{"formula": "MnCl2 (bulk)", "sg": "R-3m", "case": "etch reaction MnCl2(s) + PF3(g) → MnCl2(PF3)(g)", "xc": "ωB97M-V//r²SCAN+rVV10", "remark": "only r2SCAN+rVV10 has a lab check's verdict", "overall reaction energy, normalised to the number of atoms removed [eV]": 2.21}
{"formula": "(001) surface of SnF4", "case": "reaction Sn* + 4 F* + 3 HI(g) → Sn vacancy + SnFI3(g) + 3 HF(g) at a top Sn atom (originally bonded to 6 F), 1.65 nm² surface cell", "xc": "ωB97M-V//r²SCAN+rVV10", "remark": "r2SCAN+rVV10 missed its lab check on which materials etch", "overall reaction energy, normalised to the number of atoms removed [eV]": 2.29}
{"formula": "ZnF2(110) with a single ZnF2 unit added", "case": "reaction Zn* + 2 F* + 2 SiBr4(g) → ZnBr2(g) + 2 SiFBr3(g) at the added Zn atom (originally bonded to 5 F), 1.65 nm² surface cell", "xc": "HSE06-D3(BJ)//r²SCAN+rVV10", "remark": "r2SCAN+rVV10 missed its lab check on which materials etch", "overall reaction energy, normalised to the number of atoms removed [eV]": -0.48}
{"formula": "F-covered monoclinic ZrO2(-111), 18.0 F atoms/nm²", "case": "reaction Zr* + 4 F* + 2 Htfac(g) → Zr vacancy + ZrF2(tfac)2(g) + 2 HF(g) (tfac = trifluoroacetylacetonate) at a top Zr atom (originally bonded to 6 F; already out on the surface, 6.4 Å from its lattice site), rebuilt surface, 1.33 nm² simulation cell", "xc": "r²SCAN+rVV10", "remark": "this method missed its lab check on which materials etch; the surface has many rebuilt forms, and lower ones may exist; the surface is metastable, as it has a lower form", "overall reaction energy, normalised to the number of atoms removed [eV]": 2.11}
{"formula": "5-coordinate surface site on α-AlF3(01-12)", "case": "reaction Al* + 3 F* + 3 iPrOH(g) → Al vacancy + Al(OiPr)3(g) + 3 HF(g) at a top Al atom (originally bonded to 5 F), 1.92 nm² surface cell", "xc": "r²SCAN+rVV10", "remark": "this method missed its lab check on which materials etch", "overall reaction energy, normalised to the number of atoms removed [eV]": 7.18}
{"formula": "(10-10) surface of LaCl3", "case": "reaction La* + 3 Cl* + 2 SMe2(g) → La vacancy + LaCl3(SMe2)2(g) at a top La atom (originally bonded to 8 Cl), 1.96 nm² surface cell", "xc": "HSE06-D3(BJ)//r²SCAN+rVV10", "remark": "not checked against measurements", "overall reaction energy, normalised to the number of atoms removed [eV]": 3.04}
{"formula": "ScF3(100) surface at a six-coordinate site", "case": "reaction Sc* + 3 F* + Si(CH3)3(OCH3)(g) → Sc vacancy + ScF2(OCH3)(g) + SiF(CH3)3(g) at a top Sc atom (originally bonded to 6 F), 1.62 nm² surface cell", "xc": "ωB97M-V//r²SCAN+rVV10", "remark": "r2SCAN+rVV10 missed its lab check on which materials etch; includes a rearrangement of the surface; the vacancy's form may be peculiar to r2SCAN+rVV10", "overall reaction energy, normalised to the number of atoms removed [eV]": 4.56}
{"formula": "β-phase ZrF4(-111)", "case": "reaction Zr* + 4 F* + 3 C2H6(g) → Zr vacancy + ZrF(C2H5)3(g) + 3 HF(g) at a top Zr atom (originally bonded to 6 F), 1.80 nm² surface cell", "xc": "HSE06-D3(BJ)//r²SCAN+rVV10", "remark": "r2SCAN+rVV10 missed its lab check on which materials etch", "overall reaction energy, normalised to the number of atoms removed [eV]": 9.70}
{"formula": "GaF3(01-12) surface at a six-coordinate site", "case": "reaction Ga* + 3 F* + 2 HCOOH(g) → Ga vacancy + GaF(HCOO)2(g) + 2 HF(g) at a top Ga atom (originally bonded to 6 F), 2.01 nm² surface cell", "xc": "ωB97M-V//r²SCAN+rVV10", "remark": "r2SCAN+rVV10 missed its lab check on which materials etch", "overall reaction energy, normalised to the number of atoms removed [eV]": 3.83}
{"formula": "BaF2 (bulk)", "sg": "Fm-3m", "case": "etch reaction BaF2(s) + pyridine(g) → BaF2(py)(g) (py = pyridine)", "xc": "ωB97M-V//r²SCAN+rVV10", "remark": "only r2SCAN+rVV10 has a lab check's verdict", "overall reaction energy, normalised to the number of atoms removed [eV]": 3.39}
{"formula": "(110) surface of NiF2", "case": "reaction Ni* + 2 F* + HCOOH(g) → Ni vacancy + NiF(HCOO)(g) + HF(g) at a top Ni atom (originally bonded to 5 F), 1.20 nm² surface cell", "xc": "rev-vdW-DF2//r²SCAN+rVV10", "remark": "r2SCAN+rVV10 missed its lab check on which materials etch", "overall reaction energy, normalised to the number of atoms removed [eV]": 3.98}
{"formula": "ZrF4 (bulk)", "sg": "C2/c", "case": "etch reaction ZrF4(s) + NMe3(g) → ZrF4(NMe3)(g)", "xc": "ωB97M-V//r²SCAN+rVV10", "remark": "only r2SCAN+rVV10 has a lab check's verdict", "overall reaction energy, normalised to the number of atoms removed [eV]": 1.40}
{"formula": "bulk Ga2O3", "sg": "C2/m", "case": "etch reaction 1/2 Ga2O3(s) + 3 CH3SH(g) → Ga(SCH3)3(g) + 1.5 H2O(g)", "xc": "ωB97M-V//r²SCAN+rVV10", "remark": "only r2SCAN+rVV10 has a lab check's verdict", "overall reaction energy, normalised to the number of atoms removed [eV]": 0.80}
{"formula": "SnO2(110) (rutile, fluorinated, F coverage 9.3 nm⁻²)", "case": "reaction Sn* + 4 F* + 2 Htfac(g) → Sn vacancy + SnF2(tfac)2(g) + 2 HF(g) (tfac = trifluoroacetylacetonate) at a top Sn atom (originally bonded to 5 O and 1 F), 1.29 nm² surface cell", "xc": "RPBE//r²SCAN+rVV10", "remark": "r2SCAN+rVV10 missed its lab check on which materials etch; sensitive to the slab's thickness", "overall reaction energy, normalised to the number of atoms removed [eV]": 2.67}
{"formula": "fluorinated bixbyite Y2O3(111) with 3.1 F/nm²", "case": "reaction Y* + 3 F* + Si(CH3)3(OCH3)(g) → Y vacancy + YF2(OCH3)(g) + SiF(CH3)3(g) at a top Y atom (originally bonded to 3 O and 3 F), 1.94 nm² surface cell", "xc": "r²SCAN+rVV10", "remark": "this method missed its lab check on which materials etch", "overall reaction energy, normalised to the number of atoms removed [eV]": 8.76}
{"formula": "CaF2 (bulk)", "sg": "Fm-3m", "case": "etch reaction CaF2(s) + 2 HCOOH(g) → Ca(HCOO)2(g) + 2 HF(g)", "xc": "r²SCAN+rVV10", "overall reaction energy, normalised to the number of atoms removed [eV]": 3.77}
{"formula": "MgCl2 (bulk)", "sg": "R-3m", "case": "etch reaction MgCl2(s) + 2 CNCH3(g) → MgCl2(CNCH3)2(g)", "xc": "rev-vdW-DF2//r²SCAN+rVV10", "remark": "only r2SCAN+rVV10 has a lab check's verdict", "overall reaction energy, normalised to the number of atoms removed [eV]": 0.63}
{"formula": "(111) surface of CdF2", "case": "reaction Cd* + 2 F* + H2(g) → Cd vacancy + CdHF(g) + HF(g) at a top Cd atom (originally bonded to 7 F), 1.50 nm² surface cell", "xc": "r²SCAN+rVV10", "remark": "this method missed its lab check on which materials etch", "overall reaction energy, normalised to the number of atoms removed [eV]": 4.74}
{"formula": "(110) surface of MgF2", "case": "reaction Mg* + 2 F* + Zn(C2H5)2(g) → Mg vacancy + MgF(C2H5)(g) + ZnF(C2H5)(g) at a top Mg atom (originally bonded to 5 F), 1.58 nm² surface cell", "xc": "ωB97M-V//r²SCAN+rVV10", "remark": "r2SCAN+rVV10 missed its lab check on which materials etch", "overall reaction energy, normalised to the number of atoms removed [eV]": 6.82}
{"formula": "bare CaO(100)", "case": "reaction Ca* + 2 HCl(g) + TMEDA(g) → Ca vacancy holding 2 H + CaCl2(TMEDA)(g) (TMEDA = tetramethylethylenediamine) at a top Ca atom (originally bonded to 5 O), 1.37 nm² cell", "xc": "RPBE//r²SCAN+rVV10", "remark": "not checked against measurements", "overall reaction energy, normalised to the number of atoms removed [eV]": -1.76}
{"formula": "CuCl (bulk)", "sg": "F-43m", "case": "etch reaction CuCl(s) + C2H6(g) → Cu(C2H5)(g) + HCl(g)", "xc": "r²SCAN+rVV10", "overall reaction energy, normalised to the number of atoms removed [eV]": 4.08}
{"formula": "InF3 (bulk)", "sg": "R-3c", "case": "etch reaction InF3(s) + Htfac(g) → InF2(tfac)(g) + HF(g) (tfac = trifluoroacetylacetonate)", "xc": "ωB97M-V//r²SCAN+rVV10", "remark": "only r2SCAN+rVV10 has a lab check's verdict", "overall reaction energy, normalised to the number of atoms removed [eV]": 2.62}
{"formula": "bare (100) facet of MgO", "case": "reaction Mg* + 2 HCl(g) + en(g) → Mg vacancy holding 2 H + MgCl2(en)(g) (en = ethylenediamine) at a top Mg atom (originally bonded to 5 O), 1.41 nm² surface cell", "xc": "HSE06-D3(BJ)//r²SCAN+rVV10", "remark": "not checked against measurements", "overall reaction energy, normalised to the number of atoms removed [eV]": -0.99}